Computed values

## rhombohedral Au2 Cu1 Sn1 in No. 160
PBEsol results
single-crystal elastic constant C13: 94.46 GPa
single-crystal elastic constant C33: 124.4 GPa
single-crystal elastic constant C44: 12.85 GPa
Voigt-Reuss-Hill Poisson ratio ν_VRH: 0.451
longitudinal sound velocity v_l (polycrystalline): 3.111 km s⁻¹
v_t (polycrystal): 0.928 km s⁻¹